First-principles data

Task: estimate the DFT (r2SCAN) result for interstitial Li at the As-core 90° Lomer dislocation in cubic GaAs (space group F-43m) (Burgers vector 1/2⟨110⟩, line along ⟨110⟩, glide plane (001), core structure: 5/7 ring, one defect per 16.0 Å of line) (remark: the crystal between the cell's cores is strongly sheared).
Answer: dNN(Li) at the dislocation core, q = +1 2.46 Å, Löwdin charge on Li at the dislocation core in charge state +1 0.75 e, lowest-energy site to core center distance (q = +1) 8.6 Å and percentage excess in Voronoi volume, in the pristine core, at its preferred site in charge state +1 2.3 %

Q: What does DFT (r2SCAN) give for interstitial lithium at the basal 30° Shockley partial with an carbon core in hexagonal SiC (space group P63mc) (4H polytype, Burgers vector 1/3⟨1-100⟩, line along ⟨11-20⟩, glide plane (0001), core structure: glide set, with its core atoms paired along the line, one defect per 12.3 Å of line)?
A: The d_min(Li–X) in bulk, X = any neighboring atom, charge state +1 is 1.89 Å and the Löwdin partial charge of Li in the bulk for the +1 charge state is 0.79 e.